Simulation summary

Formula; Symmetry; Case; Functional; Remark; Result
CsCl-type VRu; -; -; vdW-DF-cx; -; energy of formation -0.2 eV per atom
ordered Rb0.8K0.2H; R-3m; -; LDA; without LO-TO splitting; top optical phonon 749 cm⁻¹
Mg6GeO8; Fm-3m; -3% biaxial strain in the (001) plane; rigid-ion Morse (force field); -; "energy relative to the unstrained cell 16.89 meV/atom; mean in-plane stress, positive in tension -9.505 GPa"
magnesium niobate; C2/m; -; r2SCAN; -; "lowest optical phonon at the zone centre (negative if imaginary) -91.22 cm⁻¹; long-wavelength refractive index (mean over directions) 2.031"
TaB; Cmcm; +4.5% shear strain between [100] and [010]; rev-vdW-DF2; without LO-TO splitting; top optical phonon 589 cm⁻¹
Sc6Al2CN; Fm-3m; -1.2% uniaxial strain along [111]; PBEsol; -; "density of states within about 0.2 eV of the Fermi level 0.327 states/eV per atom; energy relative to the unstrained cell 1.631 meV/atom; uniaxial stress, positive in tension -2.540 GPa"
In6N2P3As; P3m1; -; vdW-DF2; -; volume 25 Å³ per atom
NaRb2TlCl6 (sodium rubidium thallium chloride); R-3; -; HSE06; doubtful; hole mass (harmonic mean over directions) 1.895 m_e
D022 titanium trialuminide; -; -; r2SCAN; -; "resistivity times mean free path, ρλ (in the basal plane) 13.94 10⁻¹⁶ Ω m²; resistivity times mean free path, ρλ (along c) 15.06 10⁻¹⁶ Ω m²"
BeCd2O3 (beryllium cadmium oxide); Imm2; on the lattice of BeZn2O3; PBEsol; -; theoretical band gap 0.6 eV
delta-Pd2Al3; P-3m1; +2% biaxial strain in the (11-20) plane; PBEsol; doubtful; energy relative to the unstrained cell 9.204 meV/atom
cubic lutetium dihydride; -; +1.5% shear strain between [001] and [110]; HSE06; -; lowest optical phonon at the zone centre (negative if imaginary) 962.5 cm⁻¹
Y2PtAg intermetallic; Fm-3m; -; WC; -; bulk modulus 99 GPa
Ir2PdPtO8 (iridium palladium platinum oxide); Immm; -; PBEsol; doubtful: the cell and its end members may not have kept one structure; energy of mixing from IrPdO4 and IrPtO4 in the Cmmm structure -3.367 meV/atom
Nb3Au2 intermetallic; I4/mmm; -2.4% biaxial strain in the (001) plane; HSE06; without LO-TO splitting; top optical phonon 259 cm⁻¹
RhAlF6 (rhodium aluminum fluoride); R-3; -; HSE06; -; energy of formation -2.7 eV per atom